Computed values

HSE06 run on c-In2O3, Hf–C defect pair (Hf_{In}–C_{O}) (remark: C_O–Hf_In(+7) may not be converged; C_O(+6) may not be converged) finished: pair binding energy ((C_{O}–Hf_{In}) (q = +7) from C_{O} (q = +6) + Hf_{In} (q = +1), > 0 is attractive) = -2.37 eV